First-principles data

* palladium sulfide (Pd4S) (space group P-42_1c), (100) facet, 5.1 Å slab: PET-MAD-S 1.6 (machine-learned potential) surface formation energy 1.05 J m-2
* AlNbO4 (space group Cmmm), (010) surface, 6.5 Å film: CHGNet 0.3.0 (machine-learned potential) surface formation energy 0.29 J m-2
* rutile SnO2 (space group P42/mnm), (001) surface, 4.8 Å film: DFT-PBEsol surface formation energy 2.15 J m-2
* titanium sulfide (TiS2) (space group Pca2_1), (110) facet, 12.7 Å slab: PET-MAD-S 1.6 (machine-learned potential) surface formation energy 0.34 J m-2
* magnesium cadmium sulfide (MgCdS2) (space group R-3m), (11-20) facet, 7.6 Å slab: PET-MAD-S 1.6 (machine-learned potential) surface formation energy 0.84 J m-2
* Hf2ZrC3 (space group P-3m1), (10-10) surface, 8.5 Å film: DFT-PBE (remark: doubtful: it includes the strain energy of another functional's geometry) surface formation energy 3.93 J m-2
* cesium cadmium bromide (CsCdBr3) (space group P6_3/mmc), (10-10) facet, 19.8 Å slab: PET-OMat-S (machine-learned potential) surface formation energy 0.05 J m-2
* AlBAs2 (11-20) (space group R3m), 16.4 Å slab: DFT (LDA) surface formation energy 0.66 J m-2
* Ga5PAs2Sb2 (space group R3m), (11-20) surface, 6.2 Å film: DFT-PBE (remark: doubtful: it includes the strain energy of another functional's geometry) surface formation energy 0.47 J m-2
* Ge3SSeTe (11-20) (space group P3m1), 9.9 Å slab: DFT-PBEsol surface formation energy 0.36 J m-2
* HfMoN2 (space group P-6m2), (11-20) surface, 5.9 Å film: vdW-DF-C09 (remark: doubtful: it includes the strain energy of another functional's geometry) surface formation energy 2.24 J m-2
* hafnium titanium nitride (HfTi3N2) (space group Amm2), (010) facet, 10.4 Å slab: DFT-PBE (remark: doubtful: it includes the strain energy of another functional's geometry) surface formation energy 2.17 J m-2